DFT results

According to r2SCAN+rVV10 with HSE06 band edges, Ag(001)/AlF3(11−20) has a Schottky barrier height for electrons of 1.50 eV.
At the r2SCAN level, C-for-Si substitution at the TiSi2(010)/Si(001) interface, TiSi2 in the C54 phase (impurity sheet density 1.35×10¹⁴ cm⁻²) (remark: another sort of site lies lower; an idealized interface; this method failed its lab check) shows a Φ_Bn of 0.33 eV and a p-type SBH of 0.45 eV.
At the r2SCAN+rVV10 with HSE06 band edges level, Fm-3m TbAs(100) on F-43m CdTe(100) (remark: this method failed a lab check: a barrier's change between two metals on one substrate; 4f levels left out) shows a Schottky barrier height for electrons of 0.62 eV and a Schottky barrier height for holes of 0.67 eV.
At the r2SCAN with HSE06 band edges level, an IrSi/AlP(001) Schottky contact (remark: this method failed a lab check: a barrier's change between two contacts on one III–V crystal; this method failed a lab check: a barrier's change between two nitrides or other such compounds on Si or Ge) shows a Schottky barrier height for electrons of 0.79 eV and a Schottky barrier height for holes of 1.46 eV.
At the r2SCAN+rVV10 with HSE06 band edges level, P4/mmm NbRu(101) on F-43m AlP(110) (remark: this method failed a lab check: a barrier's change between two metals on one substrate) shows a Schottky barrier height for electrons of 0.27 eV and a Schottky barrier height for holes of 2.00 eV.
According to r2SCAN+rVV10 with HSE06 band edges, PaN(110) (Fm-3m) on a GeTe(11-20) (R3m) substrate (remark: this method failed a lab check: a barrier's change between two metals on one substrate) has a Schottky barrier height for electrons of 0.85 eV.
At the r2SCAN with HSE06 band edges level, PtSn2 on diamond(111) (remark: this method failed its lab check) shows a Schottky barrier height for electrons of 3.98 eV and a Schottky barrier height for holes of 1.32 eV.
At the r2SCAN+rVV10 with HSE06 band edges level, Mg(0001) (P63/mmc) on a ZrS2(0001) (P-3m1) substrate (remark: this method failed a lab check: a barrier's change between two metals on one substrate) shows a Schottky barrier height for electrons of 0.22 eV and a Schottky barrier height for holes of 1.45 eV.